Computed values

We ran DFT (r2SCAN) on the RbHgBiBr6(11-20) surface in P312, trigonal (11.0 Å film) (remark: doubtful: the cells may differ in a second way, such as a distortion that only some of them made, so their differences needn't come from the stated change) and found that its surface energy is 0.11 J/m².